When the lithium titanium sulfide Li₂TiS₃ (C2/m) is calculated with r2SCAN meta-GGA, the volumetric mass density is 2.66 g/cm^3, the decomposition energy (negative if stable) is -41 meV atom⁻¹ and the cohesion energy is 4.33 eV per atom.

We ran r2SCAN+rVV10 on intermetallic Ti₂TaMo (F4̄3m) (spin polarization neglected) and found that its volumetric mass density is 9.34 g/cm^3, its cohesion energy is 6.05 eV per atom and its total DOS at the Fermi energy is 1.81 per eV per atom.

We ran r2SCAN+rVV10 on RbBaPS₄ (Pnma) and found that its volumetric mass density is 3.29 g/cm^3, its decomposition energy (negative if stable) is -28 meV atom⁻¹ and its cohesion energy is 4.13 eV per atom.

When the scandium magnesium silicide ScMgSi (Cmcm) is calculated with r2SCAN meta-GGA, the volumetric mass density is 2.69 g/cm^3, the cohesion energy is 3.93 eV per atom and the total DOS at the Fermi energy is 0.46 per eV per atom.